DFT results

## silicon carbide [P6₃mc], substitutional Cu on the Si site at the Si-core 90° Shockley partial in the basal plane, 4H polytype, Burgers vector 1/3⟨1-100⟩, line along ⟨11-20⟩, glide plane (0001), core structure: glide set, with the single-period reconstruction, one defect per 12.3 Å of line
HSE06 on r2SCAN geometries results
remark: the same calculation in r2SCAN missed its lab check in Si
Eb to the dislocation (q = -1, Eb > 0 attractive): 2.93 eV
Eb to the dislocation (q = +1, Eb > 0 attractive): 4.31 eV
Eb to the dislocation (q = 0, Eb > 0 attractive): 3.10 eV

## silicon [Fd3̄m], Hf interstitial at the interstitial-type Frank partial dislocation, Burgers vector 1/3⟨111⟩, line along ⟨110⟩, fault plane (111), core structure: 5/7 ring, with every atom fourfold, one defect per 15.4 Å of line
DFT-r2SCAN results
remark: this method missed its lab check
Eb to the dislocation (Eb > 0 attractive), EF at midgap, q_core = 0, q_bulk = +1: 1.81 eV
Eb to the dislocation (q = +1, Eb > 0 attractive): 1.62 eV
Eb to the dislocation (q = 0, Eb > 0 attractive): 2.05 eV